Simulation summary

crystal & space group & case & functional & remark & result \\
\hline
Ra$_2$Rb$_2$S$_3$ & C2/m, no. 12 & - & PBEsol & - & average electronic part of the relative permittivity 3.608; isotropically averaged refractive index n(λ → ∞) 1.899 \\
YLuO4 & C2/m & - & r2SCAN+D3(BJ)-ATM & - & average electronic part of the relative permittivity 3.923; isotropically averaged refractive index n(λ → ∞) 1.981 \\
Pb$_2$BaS$_3$ & P-3m1, no. 164 & - & PBEsol & doubtful & average electronic part of the relative permittivity 9.595; isotropically averaged refractive index n(λ → ∞) 3.098 \\
PbSbO2Br & Cmcm & - & AM05 & - & average electronic part of the relative permittivity 6.041; isotropically averaged refractive index n(λ → ∞) 2.458 \\
MgCa$_3$C$_8$ & Immm, no. 71 & - & r2SCAN & - & average electronic part of the relative permittivity 3.573; isotropically averaged refractive index n(λ → ∞) 1.890 \\
AuCsF$_4$ & Immm, no. 71 & - & r2SCAN+D3(BJ)-ATM & - & average electronic part of the relative permittivity 2.545; isotropically averaged refractive index n(λ → ∞) 1.595 \\
TaLaCa$_2$O$_6$ & C2/m, no. 12 & - & r2SCAN+D3(BJ) & - & average electronic part of the relative permittivity 4.120; isotropically averaged refractive index n(λ → ∞) 2.030 \\
SnRbCsBrCl$_3$I$_2$ & C2, no. 5 & - & PBEsol & doubtful & average electronic part of the relative permittivity 3.682; isotropically averaged refractive index n(λ → ∞) 1.919 \\
Rb$_3$ClI$_2$ & Immm, no. 71 & - & r2SCAN & - & average electronic part of the relative permittivity 2.534; isotropically averaged refractive index n(λ → ∞) 1.592 \\
Zn$_2$CdBeSe$_4$ & R3m, no. 160 & constrained to the BeCdZn$_2$S$_4$ lattice & PBEsol & - & average electronic part of the relative permittivity 7.198; isotropically averaged refractive index n(λ → ∞) 2.683; birefringence (n$_e$ − n$_o$) 0.061 \\
Sn$_3$Cd$_2$O$_8$ & C2/m, no. 12 & - & SOGGA & doubtful & average electronic part of the relative permittivity 4.412; isotropically averaged refractive index n(λ → ∞) 2.101 \\
TaNa$_3$Se$_2$S$_2$ & Fmm2, no. 42 & - & PBEsol & - & average electronic part of the relative permittivity 3.710; isotropically averaged refractive index n(λ → ∞) 1.926 \\
BaSr3Bi2In2S10 & Cm & - & r2SCAN & - & average electronic part of the relative permittivity 6.302; isotropically averaged refractive index n(λ → ∞) 2.510 \\
AlIrS & Pmn2$_1$, no. 31 & - & PBEsol & doubtful & average electronic part of the relative permittivity 18.03; average lattice thermal conductivity at 300 K 23.32 W/m-K; direction-averaged lattice contribution to the thermal conductivity at 300 K with every element isotopically pure 23.61 W/m-K; isotropically averaged refractive index n(λ → ∞) 4.247 \\
CaMgIn4O8 & Pm & - & r2SCAN & - & average electronic part of the relative permittivity 3.796; isotropically averaged refractive index n(λ → ∞) 1.948 \\
CdMgO$_2$ & I-42d, no. 122 & under 12 GPa & LDA & - & average electronic part of the relative permittivity 4.490; isotropically averaged refractive index n(λ → ∞) 2.119; birefringence (n$_e$ − n$_o$) 0.043 \\